Computed values

We ran r2SCAN+rVV10 on the etch step (*CH2)2(*O)SiF + HCl(g) → (*CH2)2SiClF + *OH (HCl breaking the Si-O back bond; CH2 in place of two of the site's O neighbours) on α-cristobalite SiO₂(101) at a single-silanol coverage of 4.9 groups/nm² (1.63 nm² cell) (remark: the saddle covers only a later part of the step; the saddle covers only part of the step; charges from the smooth valence density) and found that its QTAIM charge of the reacting O atom in the transition state is -1.56 e, its QTAIM charge of the reacting Si atom in the transition state is 2.97 e, its QTAIM charge of the reacting Cl atom in the transition state is -0.73 e and its QTAIM charge of the reacting H atom in the transition state is 0.71 e.